Calculated properties

formula & case & functional & remark & occupied defect-state KS energy minus CBM energy, charge -1 [eV] \\
\hline
oxygen vacancy occupied by one hydrogen atom in amorphous InGaZnO4 (quench rate 270 K/ps) & mean over 5 sites with 1 In + 1 Ga + 2 Zn around the site & HSE06 & a learned potential made the glass; not checked against measurements; leaves out levels buried in the valence band; some of its traps are shallow in r2SCAN, and may ionise in a larger cell & -0.87 \\